First-principles data

MgCd$_4$S$_5$(210) slab (I$\bar{4}$) by r2SCAN+rVV10 → E$_{vac}$ − E$_{VBM}$ 6.34 eV
CsRb3Ir4Ta4O24 (C2) by r2SCAN → bulk modulus B 118 GPa
GeClF (Pnma) by HSE06 → theoretical minimum direct band gap 4.61 eV
Y$_4$GaSe$_3$ (Cmcm), spin-orbit: if heavy by r2SCAN → e-ph-limited resistivity at 300 K, minimised over current direction 40.90 micro-ohm cm, ratio of the largest to the smallest principal resistivity 2.32, phonon contribution to the resistivity at 77 K from Ziman's formula with the r2SCAN functional and any spin-orbit coupling (SOC) correction 11.14 micro-ohm cm, relative increase in electron-phonon resistivity with temperature at 300 K in r²SCAN (spin-orbit correction included, if any) 0.347 % per K, Drude relaxation time at 300 K (r2SCAN, with any spin-orbit correction) 5.6 fs, ω$_p$ (r2SCAN + SOC correction, if any) 3.95 eV
SmHgW$_2$O$_8$ (P$\bar{1}$) by r2SCAN+rVV10 → atomic volume 17.5 Å3/atom
Pb2Se5 (P21212) by r2SCAN+rVV10 → ΔH$_f$ -0.35 eV per atom
AuSbTe (P3m1) by PBEsol → logarithmically averaged phonon energy ħω_log 8.6 meV, London magnetic penetration depth of the defect-free crystal 40 nm, clean-limit coherence length 384 nm, superconducting gap anisotropy on the Fermi surface 52 %, λ × mean-squared phonon energy 65 meV²
nevskite (BiSe) (P-3m1) by rev-vdW-DF2 → ΔH$_f$ -0.32 eV per atom; vs measured: formation enthalpy = -46.1 kJ/mol (298.15 K)
KNbS$_2$ (P6$_3$/mmc) by r2SCAN → ΔH$_f$ -1.40 eV per atom
Sc$_2$PSe (P4/mmm) by r2SCAN → calculated density 4.26 g cm⁻³, signed distance to the hull of all other phases (positive above) 61 meV/atom, cohesive energy 5.29 eV per atom, DOS at E$_F$ 0.36 per eV per atom
Al3Ti4Ta2NbO20 (C2/m) by r2SCAN with the gap of HSE06, with independent particles → optical constant k of the film at 193 nm 1.00, optical constant n of the film at a wavelength of 193 nm 2.44
Ba$_4$AlVO$_8$ (Pc), temperature: 300 by r2SCAN → r2SCAN phonon thermal conductivity κ$_{ph}$ in the direction of best heat conduction at 300 K 1.11 W/(m·K), Tr(κ$_L$)/3 of the isotopically pure material at 300 K (BTE, r2SCAN functional) 0.89 W/(m·K), four-phonon scattering fraction for heat-carrying modes at 300 K from the Boltzmann transport equation with r2SCAN 20.3 %, thermal-conductivity-weighted median phonon mean free path at 300 K from r2SCAN BTE calculations 9.3 nm, a-axis lattice thermal conductivity at 300 K (r2SCAN, phonon BTE) 0.80 W/(m·K), phonon thermal conductivity along b at 300 K from r²SCAN Boltzmann transport calculations 1.11 W/(m·K)
ZrTi$_2$B$_6$ (P6/mmm) by r2SCAN → atomic volume 9.2 Å3/atom
wurtzite-kesterite silver zinc tin sulfide by r2SCAN+rVV10 → calculated density 4.84 g cm⁻³, signed distance to the hull of all other phases (positive above) 10 meV/atom, cohesive energy 3.46 eV per atom; vs measured: Ag2ZnSnS4 (pirquitasite, I-4): density = 4.822 g/cm³ (calculated from X-ray cell, X-ray diffraction)
Mg$_4$NiO$_5$ (R$\bar{3}$m), temperature: 300 by Boltzmann equation in r2SCAN+U → average phonon linewidth-to-frequency ratio at 300 K from the Boltzmann transport equation with r2SCAN+U 0.86 %, relative contribution of phonon coherences to the lattice thermal conductivity at 300 K (BTE, r2SCAN+U) 2.54 %
Hf$_2$ZrO$_6$ (I4/m) by r2SCAN0 → ε$_∞$ 3.22, min. optical phonon freq. (Γ point) 60 cm^-1, frequency of the highest optical mode at the Γ point (LO–TO splitting included) 783 cm^-1